Computed values

Within r²SCAN, ScLuAl2O6 (P21/c) is found to have a unit-cell edge length a of 8.313 angstrom, a unit-cell edge length b of 5.164 angstrom, a c-axis lattice parameter of 5.185 angstrom, a ρ_calc of 5.526 g/cm^3, an average distance from each atom to its closest neighbor of 1.843 angstrom and a lattice angle β of the conventional cell of 92.97 deg.

Sn2Ge5Si (P3m1) was studied in r²SCAN, where its unit-cell edge length a equals 4.136 angstrom, its c-axis lattice parameter equals 13.71 angstrom, its ρ_calc equals 5.141 g/cm^3 and its average distance from each atom to its closest neighbor equals 2.507 angstrom.

Within GGA-PBEsol, rhombohedral SnGe (No. 160) (+0.8% (0001) biaxial strain) is found to have a unit-cell edge length a of 4.352 angstrom, a c-axis lattice parameter of 53.08 angstrom, a ρ_calc of 5.474 g/cm^3, an average distance from each atom to its closest neighbor of 2.604 angstrom, a shortest bond length from Ge to its first coordination sphere of 2.465 angstrom and a longest Ge–X distance (X = first-shell neighbor) of 2.662 angstrom.

Within GGA-PBEsol, Cu2ZnGeTe4 (I-42m) is found to have a unit-cell edge length a of 5.990 angstrom, a c-axis lattice parameter of 11.86 angstrom, a ρ_calc of 6.054 g/cm^3 and an average distance from each atom to its closest neighbor of 2.556 angstrom. Experimentally, Cu2ZnGeTe4 (I-42m) has a = 5.977, c = 11.883 Å (stannite, 300 K) and a density of 6.067 g/cm³ (stannite, 300 K, X-ray).

tetragonal Li₄ZrTiSi₂O₁₀ (No. 99) was studied in GGA-PBEsol, where its unit-cell edge length a equals 6.590 angstrom, its c-axis lattice parameter equals 4.352 angstrom, its ρ_calc equals 3.365 g/cm^3, its average distance from each atom to its closest neighbor equals 1.770 angstrom, its shortest bond length from Ti to its first coordination sphere equals 1.704 angstrom and its longest Ti–X distance (X = first-shell neighbor) equals 1.704 angstrom.

Within GGA-PBE, orthorhombic Ba₂Hf₂O₅S (No. 47) (P = 6 GPa) is found to have a unit-cell edge length a of 4.124 angstrom, a unit-cell edge length b of 4.684 angstrom, a c-axis lattice parameter of 8.289 angstrom, a ρ_calc of 7.712 g/cm^3, an average distance from each atom to its closest neighbor of 2.261 angstrom and a shortest bond length from O to its first coordination sphere of 2.041 angstrom.

Within PBE+U, monoclinic Ag₂CoVO₄ (No. 13) is found to have a unit-cell edge length a of 6.523 angstrom, a unit-cell edge length b of 6.083 angstrom, a c-axis lattice parameter of 5.298 angstrom and a lattice angle β of the conventional cell of 105.6 deg.

monoclinic W₃Mo₂Si₁₀ (No. 12) (uniaxially strained by +3% along [010]) was studied in GGA-PBEsol, where its unit-cell edge length a equals 12.31 angstrom, its unit-cell edge length b equals 3.296 angstrom, its c-axis lattice parameter equals 10.05 angstrom, its ρ_calc equals 8.344 g/cm^3, its average distance from each atom to its closest neighbor equals 2.584 angstrom and its shortest bond length from W to its first coordination sphere equals 2.609 angstrom.

Within GGA-PBEsol, hexagonal close-packed Li (+2.4% (112̄0) biaxial strain) is found to have a unit-cell edge length a of 3.102 angstrom, a c-axis lattice parameter of 5.108 angstrom, a ρ_calc of 0.553 g/cm^3, an average distance from each atom to its closest neighbor of 3.007 angstrom, a shortest bond length from Li to its first coordination sphere of 3.007 angstrom and a longest Li–X distance (X = first-shell neighbor) of 3.125 angstrom. As measured, unstrained Li (hcp, P63/mmc) has a density of 0.544 g/cm³ (78 K, X-ray diffraction). As measured, unstrained Li (hexagonal, P63/mmc) has a = 3.111 Å.

Within GGA-PBEsol, ThCr2Si2-type CeNi₂As₂ is found to have a unit-cell edge length a of 4.005 angstrom, a c-axis lattice parameter of 9.998 angstrom, a ρ_calc of 8.434 g/cm^3 and an average distance from each atom to its closest neighbor of 2.489 angstrom.

cubic Ag2O (Pn-3m) was studied in GGA-PBEsol, where its unit-cell edge length a equals 4.704 angstrom, its ρ_calc equals 7.396 g/cm^3, its average distance from each atom to its closest neighbor equals 2.037 angstrom, its shortest bond length from O to its first coordination sphere equals 2.037 angstrom and its longest O–X distance (X = first-shell neighbor) equals 2.037 angstrom. Experiment gives it a = 4.74 Å (C3 (cuprite type), diffraction) and a density of 7.22 g/cm³ (cubic, 298 K).

Within PBE+U, tetragonal Sr₅Mn₂CrO₁₀ (No. 139) is found to have a unit-cell edge length a of 5.396 angstrom and a c-axis lattice parameter of 17.19 angstrom.

trigonal ZnAl₂SnO₆ (No. 164) was studied in PBE+D3(BJ), where its unit-cell edge length a equals 3.113 angstrom, its c-axis lattice parameter equals 13.50 angstrom, its ρ_calc equals 4.895 g/cm^3 and its average distance from each atom to its closest neighbor equals 1.898 angstrom.

rhombohedral Li₂HCl (No. 166) was studied in GGA-PBEsol, where its unit-cell edge length a equals 3.328 angstrom, its c-axis lattice parameter equals 15.94 angstrom, its ρ_calc equals 1.641 g/cm^3, its average distance from each atom to its closest neighbor equals 2.292 angstrom, its shortest bond length from H to its first coordination sphere equals 2.243 angstrom and its longest H–X distance (X = first-shell neighbor) equals 2.243 angstrom.

Within GGA-PBEsol, orthorhombic Ca₂Pd₂Ge (No. 43) (+0.5% (100) biaxial strain) is found to have a unit-cell edge length a of 9.803 angstrom, a unit-cell edge length b of 15.46 angstrom, a c-axis lattice parameter of 5.574 angstrom, a ρ_calc of 5.751 g/cm^3, an average distance from each atom to its closest neighbor of 2.703 angstrom and a shortest bond length from Ge to its first coordination sphere of 2.484 angstrom.

hexagonal Ta₃C₂Si (No. 194) (-1% (0001) biaxial strain) was studied in r²SCAN, where its unit-cell edge length a equals 3.128 angstrom, its c-axis lattice parameter equals 17.97 angstrom, its ρ_calc equals 12.98 g/cm^3, its average distance from each atom to its closest neighbor equals 2.274 angstrom, its shortest bond length from C to its first coordination sphere equals 2.189 angstrom and its longest C–X distance (X = first-shell neighbor) equals 2.226 angstrom.